Simulation summary

- interstitial O near the amorphous-SiO2-on-amorphous-InGaZnO4 interface (model 2), 6.3 Å into the amorphous InGaZnO4 from interface 2, bonded to 1 Ga + 1 In + 1 Zn at charge +2, bonded to 1 Ga + 1 In + 1 Zn at charge -2: hybrid DFT (HSE06) (remark: one site in one model; the defect moves or rebonds away from this site; its depth differs with its charge; this method missed its lab check) isotropic 17O hyperfine parameter at the most spin-polarized atom in charge state -1 -41.6 MHz